PBEsol on r2SCAN geometries gives Ru on Pt's site at the intrinsic stacking fault on (111) in Pt in Fm-3m, no. 225 (remark: not checked against measurements; this method finds another magnetic state) a segregation energy (on the site nearest the fault plane, negative if bound) of 0.014 eV and a segregation energy (on the lowest site near the fault, negative if bound) of -0.028 eV.

DFT (r2SCAN) gives an O atom (bonded to 2 In, 1 Ga and 1 Zn; 3.78 Å from the defect) at interstitial H (charge -1; as a hydroxyl; nearest metals Zn at 2.4 Å, Zn at 2.5 Å, In at 2.6 Å, In at 2.6 Å and In at 3.1 Å) in amorphous In-Ga-Zn oxide (In:Ga:Zn = 5:1:6) (remark: such values missed their lab check; a learned potential made the glass; it may ionize in a larger cell; metals trap two of the electrons, and in HSE06 such forms are almost never as stable as charge +1; includes a lasting rearrangement of the glass) a quadrupole coupling C_Q of ¹⁷O of 3.79 MHz and a field-gradient asymmetry η of 0.30.

PBE0-D3(BJ)/SMD//B3LYP-D4 predicts that the aqueous cleavage of the Si-N bond of Si(NH2)3-NH2 (a cluster model of silicon nitride) by HCl (3 further explicit waters, etchant at 1 mol/L, its parts already together, an alternative to the lowest path found, associative path) (remark: this method missed its lab check; ωB97M-V's Si-N barriers are far below those from measured etch rates) has a Gibbs energy barrier at 25 °C (largest rise from the reactants or any minimum reached first) of 61.2 kJ/mol.

r2SCAN on r2SCAN+rVV10 geometries predicts that a surface O atom (bonded to 3 Sn; 2.0 Å below the surface's top heavy atom; one of 12 alike) of fluorinated rutile SnO2(110) slab with 4.7 singly coordinated and 4.7 bridge-bonded F atoms per nm² of surface has a Bader charge of O (ground state) of -1.27 e and a Bader charge of O (with the core hole, counting its charge) of -0.78 e.

r2SCAN+rVV10 on rescaled rev-vdW-DF2 geometries predicts that S in place of one Ru atom 0.8 Å below the stepped Ru(10-15) surface (S relaxes off the site) (remark: the same calculation in rev-vdW-DF2 missed its lab check on pure metals; metastable, as the impurity lies lower away from the site) has a substitution energy (S taken from gaseous H2S minus H2, Ru returned to solid Ru) of -0.62 eV and a segregation energy (from the like site 3.9 Å deep, negative if this site is favored) of -2.58 eV.

ωB97M-V//ωB97X-D3(BJ) predicts that the reaction of AlCl3 with HCOOH to form Al(HCOO)Cl2 and HCl in the gas phase has a Eckart tunneling factor at the highest transition state (100 °C) of 1, a Eckart tunneling factor at the highest transition state (200 °C) of 1, a Eckart tunneling factor at the highest transition state (300 °C) of 1 and a Eckart tunneling factor at the highest transition state (400 °C) of 1.

rev-vdW-DF2//r2SCAN+rVV10 gives a full inhibitor layer of butanethiol (bound by BuSH → C4H9S* + H*) on clean (111) face of CoSi2 exposing a Si-Co-Si triple layer (A = 1.10 nm², θ = 3.6 molecules nm⁻²) (remark: r2SCAN+rVV10 missed its lab check on layers' densities and losses) a mean reaction energy per molecule of -1.87 eV and a reaction energy of putting back the most weakly held molecule of -1.52 eV.

CCSD(T)//ωB97X-D3(BJ) predicts that gaseous CFCl2I (name: dichlorofluoroiodomethane) (remark: not checked against measurements; spin-contaminated) has an anion vertical detachment energy of 2.61 eV.